Calculated properties

We ran HSE06-D3(BJ)//r²SCAN+rVV10 with a CCSD(T) cluster correction on the etch step (*NH)SiF3 + HF(g) → *NH2 + SiF4(g) (HF breaking the last Si-N back bond) on (101)-oriented α-cristobalite SiO2 with 4.9 single surface silanol groups per square nanometer (simulation cell of 1.63 nm²) (remark: not checked against measurements; the reference surface relaxed to a lower form) and found that its adsorption energy before reaction (negative if bound) is -0.55 eV, its reaction energy (from the separated reactants to the separated products) is -0.38 eV, its reaction energy (from the separated reactants to the adsorbed products, before desorption) is -0.68 eV and its desorption energy of the gaseous product is 0.31 eV. When the etch step (*Si)2(*SiH)SiH + H2O2(g) → (*Si)2SiH(OH) + *SiH(OH) (H2O2 breaking the Si-Si dimer bond; biaxially strained by -2%) on H-Si(100) surface (2×1, 1 H on each dimer atom) (simulation cell of 1.14 nm²) is calculated with r²SCAN+rVV10 (remark: not checked against measurements), the adsorption energy before reaction (negative if bound) is -0.26 eV and the reaction energy (from the separated reactants to the product) is -5.24 eV. When the etch step (*Ge)(*GeH)GeI2 + HI(g) → (*Ge)GeI3 + *GeH2 (HI breaking the Ge-Ge chain bond; once the site has reacted with 1 HI) on Ge(110), with one H on each top Ge atom (1.36 nm² cell) is calculated with r²SCAN+rVV10 (remark: not checked against measurements), the adsorption energy before reaction (negative if bound) is -0.26 eV. When the etch step (*N)HfF3 + HCl(g) → *NH + HfClF3(g) (HCl breaking the last Hf-N back bond; once the site has reacted with 2 HF; Hf in place of the reacting Si atom; the site also has a dative bond to *NH2) on NH2/NH-terminated β-Si3N4(0001) (6.0 and 6.0 nm⁻², respectively) (surface area of 1.50 nm² per cell) is calculated with RPBE//r²SCAN+rVV10 (remark: not checked against measurements; a proton is already shared or passed in the adsorbed state), the adsorption energy before reaction (negative if bound) is -0.49 eV. We ran r²SCAN+rVV10 on the etch step *AlBr + *O + HBr(g) → *AlBr-Br + *O-H (HBr splitting its H-Br bond; once the site has reacted with 1 HBr) on Al2O3(0001) (α phase, clean surface) (simulation cell of 1.37 nm²) (remark: not checked against measurements) and found that its adsorption energy before reaction (negative if bound) is -1.00 eV.